crystal & space group & case & theory & remark & result \\
\hline
Sb2F5 & Pnnm & - & r2SCAN+rVV10 & - & net moment 0.00 μB/atom \\
Ba3Zn3Sc2S9 & C2/c & no spin & DFT (r2SCAN) & - & volume 23.8 Å³/atom \\
intermetallic Fe3Co2Rh3 & Cmmm & - & DFT (r2SCAN) & - & energy of formation -0.10 eV/atom \\
palladium silver silicide (Pd5Ag2Si3) & Cm & - & DFT (r2SCAN) & - & volume 15.1 Å³/atom \\
BeGeSb2 & I-42d & - & r2SCAN+rVV10 & - & density 5.37 g/cm³; energy above competing phases 16 meV/atom; cohesive energy 3.36 eV/atom \\
tantalum iron silicide (Ta4FeSi) & P4/mcc & - & DFT (r2SCAN) & - & bulk modulus 219 GPa \\
MgZn2O3 & P21 & - & DFT (r2SCAN) & - & net moment 0.00 μB/atom \\
Mo3Fe3CH2 & Fd-3m & - & DFT (r2SCAN) & - & volume 10.2 Å³/atom \\
Ba2ThGeO6 & Fm-3m & - & DFT (r2SCAN) & - & bulk modulus 153 GPa \\
manganese ruthenium gallium antimonide (Mn3RuGaSb5) & Cmmm & - & r2SCAN+rVV10 & - & largest atomic moment 3.72 μB; magnetisation 0.52 T; size of the spin polarisation at Fermi level 24 %; lead of parallel spins over the best other order 30 meV per magnetic atom \\
Ge2MoO6 & Pbcn & - & DFT (r2SCAN) & the magnetic order is undecided & largest atomic moment 0.26 μB; magnetisation 0.00 T; lead of parallel spins over the best other order -1 meV per magnetic atom \\
CsClO4 & P4/ncc & - & hybrid DFT (HSE06) & - & computed band gap 7.78 eV \\